At the DFT-HSE06 level, BaTe$_{3}$O$_{8}$ (#15) shows a calculated smallest valence-to-conduction band separation at the same k-point of 4.09 eV, a calculated band gap with SOC of 4.04 eV and a calculated minimum vertical band gap in the presence of SOC of 4.06 eV.
According to r2SCAN+rVV10, C$_{13}$H$_{11}$NNiO$_{6}$ (#2) has a calculated smallest valence-to-conduction band separation at the same k-point of 2.63 eV.
According to DFT-HSE06, SrCu$_{2}$Se$_{2}$ (#164) has a calculated smallest valence-to-conduction band separation at the same k-point of 1.66 eV and a calculated band gap with SOC of 1.61 eV.
At the DFT-r2SCAN level, Cs7Mg6F19 (C2/m) shows a calculated smallest valence-to-conduction band separation at the same k-point of 7.64 eV.
According to DFT-HSE06, Ag6SiO4(SO4) (I41/amd) has a calculated smallest valence-to-conduction band separation at the same k-point of 0.91 eV, a calculated band gap with SOC of 0.90 eV and a calculated minimum vertical band gap in the presence of SOC of 0.90 eV.
According to DFT-HSE06, CaIrAsO$_{6}$ (#163) has a calculated smallest valence-to-conduction band separation at the same k-point of 1.43 eV.
According to DFT-r2SCAN, CsEuZnO3 (Cmcm) has a calculated smallest valence-to-conduction band separation at the same k-point of 0.60 eV.
According to DFT-HSE06, Ba$_{2}$NiF$_{6}$ (#64) has a calculated smallest valence-to-conduction band separation at the same k-point of 4.81 eV.
According to DFT-r2SCAN, Na$_{3}$Gd$_{2}$(BO$_{3}$)$_{3}$ (#38) has a calculated smallest valence-to-conduction band separation at the same k-point of 4.41 eV.
At the DFT-HSE06 level, C$_{14}$H$_{11}$NO (#4) shows a calculated smallest valence-to-conduction band separation at the same k-point of 3.67 eV and a calculated band gap with SOC of 3.64 eV.
According to DFT-HSE06, Na$_{2}$Y$_{2}$O(BO$_{3}$)$_{2}$ (#14) has a calculated smallest valence-to-conduction band separation at the same k-point of 6.21 eV and a calculated band gap with SOC of 6.19 eV.
At the r2SCAN+rVV10 level, Tl$_{3}$ErBi$_{2}$S$_{6}$ (#12) (remark: 4f levels left out) shows a calculated smallest valence-to-conduction band separation at the same k-point of 1.60 eV.
At the DFT-HSE06 level, Li$_{2}$CeP$_{2}$ (#164) shows a calculated smallest valence-to-conduction band separation at the same k-point of 1.80 eV and a calculated band gap with SOC of 1.38 eV.
At the DFT-HSE06 level, Na$_{2}$Be$_{2}$F$_{7}$ (#12) shows a calculated smallest valence-to-conduction band separation at the same k-point of 2.93 eV.
At the DFT-HSE06 level, NaAuO (#139) shows a calculated smallest valence-to-conduction band separation at the same k-point of 2.72 eV, a calculated band gap with SOC of 1.92 eV and a calculated minimum vertical band gap in the presence of SOC of 2.34 eV.
According to DFT-HSE06, Na$_{2}$Cu$_{2}$Zr$_{3}$S$_{8}$ (#12) has a calculated smallest valence-to-conduction band separation at the same k-point of 1.65 eV and a calculated band gap with SOC of 1.59 eV.
At the DFT-HSE06 level, Rb$_{2}$CeTe$_{3}$ (#12) shows a calculated smallest valence-to-conduction band separation at the same k-point of 1.47 eV, a calculated band gap with SOC of 1.17 eV and a calculated minimum vertical band gap in the presence of SOC of 1.17 eV.
At the DFT-HSE06 level, Ag(C$_{6}$H$_{6}$N$_{4}$)(PF$_{6}$) (#2) shows a calculated smallest valence-to-conduction band separation at the same k-point of 4.79 eV and a calculated band gap with SOC of 4.58 eV.
According to DFT-HSE06, Tl$_{2}$Ni$_{3}$Se$_{4}$ (#69) has a calculated smallest valence-to-conduction band separation at the same k-point of 0.99 eV, a calculated band gap with SOC of 0.85 eV and a calculated minimum vertical band gap in the presence of SOC of 0.91 eV.
At the DFT-HSE06 level, Rb$_{2}$Se$_{2}$ (#189) shows a calculated smallest valence-to-conduction band separation at the same k-point of 2.20 eV, a calculated band gap with SOC of 1.75 eV and a calculated minimum vertical band gap in the presence of SOC of 2.09 eV.
At the DFT-HSE06 level, langasite Ba$_{3}$Fe$_{3}$NbSi$_{2}$O$_{14}$ shows a calculated smallest valence-to-conduction band separation at the same k-point of 4.23 eV.
At the DFT-HSE06 level, Rb$_{5}$Hg$_{2}$F$_{12}$ (#12) shows a calculated smallest valence-to-conduction band separation at the same k-point of 0.18 eV.
At the DFT-HSE06 level, Pb$_{6}$LaO$_{7}$Cl (#12) shows a calculated smallest valence-to-conduction band separation at the same k-point of 3.12 eV, a calculated band gap with SOC of 2.88 eV and a calculated minimum vertical band gap in the presence of SOC of 3.05 eV.
At the DFT-HSE06 level, AcGeF$_{7}$ (#11) shows a calculated smallest valence-to-conduction band separation at the same k-point of 8.85 eV, a calculated band gap with SOC of 8.81 eV and a calculated minimum vertical band gap in the presence of SOC of 8.84 eV.